When orthorhombic antipolar HfO₂ (space group No. 61, Pbca) containing strontium on 3.12% of its cation sites and charge-balancing oxygen vacancies on 1.56% of its O sites (no applied stress, one SQS realization with cell contents Hf₃₁SrO₆₃) is calculated with HSE06 on r2SCAN+rVV10 geometries (remark: not checked against measurements), the calculated VBM–CBM gap (counting any defect levels) is 5.92 eV. When a 4-layer stack of BN in Ab Bc Cb Bc stacking (site letters run upward through the stack, cations lowercase and anions uppercase) is calculated with HSE06 on r2SCAN+rVV10 geometries (remark: not checked against measurements), the calculated VBM–CBM gap is 5.49 eV. When oxygen-deficient wurtzite Zn₀.₆₇Mg₀.₃₃O (4.17% of O sites vacant, no charge compensation) (no applied stress, one SQS realization with cell contents Zn₃₂Mg₁₆O₄₆) is calculated with r2SCAN+rVV10 (remark: the same calculation in HSE06 missed its lab check), the calculated VBM–CBM gap (counting any defect levels) is 2.42 eV. We ran HSE06 on r2SCAN+rVV10 geometries on the antipolar Pbca polymorph of Hf₀.₅Zr₀.₅O₂ co-substituted with yttrium (6.25% of metal sites) and gallium (6.25% of metal sites) and compensated by oxygen vacancies (3.12% of oxygen sites) (no applied stress, one SQS realization with cell contents Hf₁₄Zr₁₄Y₂Ga₂O₆₂) (remark: not checked against measurements) and found that its calculated VBM–CBM gap (counting any defect levels) is 5.26 eV. When La–Si co-doped polar o-phase Hf₀.₅Zr₀.₅O₂ (Pca2_1) with La on 6.25% and Si on 3.12% of cation sites, compensated by vacancies on 1.56% of O sites (no applied stress, one SQS realization with cell contents Zr₁₅Hf₁₄La₂SiO₆₃) is calculated with hybrid DFT (HSE06) (remark: not checked against measurements), the calculated VBM–CBM gap (counting any defect levels) is 5.49 eV. We ran DFT-LDA on AlN (wurtzite), Ca content 8.33% and Si content 8.33% of cation sites ((0001)-oriented film at +3% biaxial strain, single Al₄₀Ca₄Si₄N₄₈ special quasirandom structure) (remark: the same calculation in HSE06 missed its lab check) and found that its calculated VBM–CBM gap (counting any defect levels) is 2.94 eV. We ran r2SCAN+rVV10 on Sn-doped wurtzite ZnO with Sn on 4.17% of cation sites and charge-compensating vacancies on 4.17% of cation sites (no applied stress, one SQS realization with cell contents Zn₄₄Sn₂O₄₈) (remark: the same calculation in HSE06 missed its lab check) and found that its calculated VBM–CBM gap (counting any defect levels) is 0.95 eV. We ran r2SCAN+rVV10 on the 180-degree domain wall lying in (010) in ferroelectric Pca21 ZrO₂ (with the tetragonal pattern reversed and the polar layers shifted by half a cell, strained across the polar axis by -3% along a and 0% along b) (remark: not checked against measurements) and found that its calculated VBM–CBM gap (of a single domain, on the supercell's k-mesh) is 4.43 eV, its calculated VBM–CBM gap (with the walls, on the supercell's k-mesh) is 4.10 eV, its valence-band edge shift with respect to the single domain is 0.06 eV and its CBM relative to the single-domain CBM is -0.27 eV. When monoclinic Ca₄Hf₃O₁₀ (P2₁/c) is calculated with HSE06 on r2SCAN+rVV10 geometries (remark: the Ruddlesden-Popper cell can't hold tilts that may lower it), the calculated VBM–CBM gap is 6.26 eV. We ran DFT-LDA on monoclinic HfO₂ (P21/c) (lattice-matched to the polar phase's (001) plane under -3% biaxial strain, in its own preferred orientation by energy) (remark: not checked against measurements) and found that its calculated VBM–CBM gap is 3.89 eV. When Si-doped monoclinic HfO₂ (space group P21/c), 12.5% of cation sites, with the dopants filling adjacent cation planes one after another normal to the b axis of the polar phase (Hf₂₈Si₄O₆₄ supercell, cell shape and volume relaxed to zero stress) is calculated with DFT (r2SCAN) (remark: not checked against measurements; the monoclinic phase is strongly distorted), the calculated VBM–CBM gap (counting any defect levels) is 4.57 eV. When Gd–Sc co-doped polar o-phase ZrO₂ (Pca2_1) with Gd on 3.12% and Sc on 3.12% of cation sites, compensated by vacancies on 1.56% of O sites (stress-free, single Zr₃₀GdScO₆₃ special quasirandom structure, lowest-barrier path found without constraints for polarization reversal in 32 formula units) is calculated with HSE06 on r2SCAN+rVV10 geometries (remark: 4f levels left out), the calculated VBM–CBM gap (at the transition state) is 5.24 eV. We ran HSE06 on r2SCAN+rVV10 geometries on Ba-doped polar orthorhombic Hf₀.₅Zr₀.₅O₂ (Pca2₁) with Ba on 3.12% of cation sites and charge-compensating vacancies on 1.56% of O sites (mechanically free, single SQS configuration Zr₁₆Hf₁₅BaO₆₃, uniform polarization flip, spacer layers turn polar and polar layers turn into spacers) and found that its calculated VBM–CBM gap (at the transition state) is 5.45 eV. When Ba-substituted perovskite SrTiO₃ (1 Ba on Sr sites per 4 formula units) ((001) film at -2% biaxial strain, space group Cmm2) is calculated with DFT (PBEsol) (remark: not checked against measurements; for one orientation of the dopants), the calculated VBM–CBM gap is 1.99 eV. We ran r2SCAN+rVV10 on Ti-doped m-Hf₀.₅Zr₀.₅O₂ (P21/c), 6.25 cat% Ti (lattice-matched to the polar phase's (001) plane under +3% biaxial strain, own minimum-energy orientation, cation disorder from a single Hf₁₅Zr₁₅Ti₂O₆₄ SQS) (remark: not checked against measurements) and found that its calculated VBM–CBM gap (counting any defect levels) is 3.43 eV. We ran DD-PBE0 on r2SCAN+rVV10 geometries on (Sr, Ta) co-doped anatase TiO₂ (1 Sr_Ti + 2 Ta_Ti in 16 f.u.) (relaxed to zero stress, lowest-energy configuration sampled, SG C2) (remark: not checked against measurements) and found that its calculated VBM–CBM gap is 3.33 eV. When Mg,O-codoped wurtzite GaN with 2.08% of the cation sites occupied by Mg and 2.08% of the anion sites by O (stress-free, single Ga₄₇MgN₄₇O special quasirandom structure, lowest-barrier path found without constraints for polarization reversal in 48 formula units) is calculated with HSE06 on r2SCAN+rVV10 geometries, the calculated VBM–CBM gap (at the transition state) is 3.04 eV. We ran HSE06 on r2SCAN+rVV10 geometries on t-ZrO₂:Sr (P42/nmc) with 6.25% Sr on the cation sublattice and 3.12% charge-compensating V_O on the O sublattice (lattice-matched to the polar phase's (111) plane under +2% biaxial strain, own minimum-energy orientation, cation disorder from a single Zr₃₀Sr₂O₆₂ SQS) (remark: not checked against measurements; the tetragonal cell is distorted, and is tetragonal only on average) and found that its calculated VBM–CBM gap (counting any defect levels) is 5.50 eV. We ran HSE06 on r2SCAN+rVV10 geometries on wurtzite Al0.67Sc0.33N with Zn on 4.17% of the cation sites and Ti on 4.17% of the cation sites (stress-free, one quasi-random Al28Sc16Ti2Zn2N48 cell, lowest unconstrained path found for polarization reversal in 48 formula units) and found that its calculated VBM–CBM gap (at the transition state) is 2.27 eV. When Ca,O-codoped wurtzite AlN with 4.17% of the cation sites occupied by Ca and 4.17% of the anion sites by O (no applied stress, one SQS realization with cell contents Al₄₆Ca₂N₄₆O₂) is calculated with DFT-LDA (remark: the same calculation in HSE06 missed its lab check), the calculated VBM–CBM gap (counting any defect levels) is 3.89 eV. We ran HSE06 on r2SCAN+rVV10 geometries on t-ZrO₂:Gd (P42/nmc) with 6.25% Gd on the cation sublattice and 1.56% charge-compensating V_O on the O sublattice (lattice-matched to the polar phase's (001) plane under -2% biaxial strain, own minimum-energy orientation, cation disorder from a single Zr₃₀Gd₂O₆₃ SQS) (remark: not checked against measurements; 4f levels left out) and found that its calculated VBM–CBM gap (counting any defect levels) is 5.60 eV. When 4H-NaTaO₃ (stress-free, space group Cc) is calculated with HSE06 on r2SCAN+rVV10 geometries (remark: not checked against measurements; the 4H hexagonal cell's phonons weren't tested), the calculated VBM–CBM gap is 4.69 eV. We ran HSE06 on r2SCAN+rVV10 geometries on t-Hf₀.₅Zr₀.₅O₂:Sm (P42/nmc) with 6.25% Sm on the cation sublattice and 1.56% charge-compensating V_O on the O sublattice (no applied stress, one SQS realization with cell contents Hf₁₅Zr₁₅Sm₂O₆₃) (remark: not checked against measurements; the tetragonal cell is distorted, and is tetragonal only on average; 4f levels left out) and found that its calculated VBM–CBM gap (counting any defect levels) is 5.68 eV. We ran DFT (PBEsol) on CaHfO₃ in its perovskite form ((110)-oriented film under -2% biaxial strain, Pnma phase) (remark: not checked against measurements) and found that its calculated VBM–CBM gap is 4.42 eV.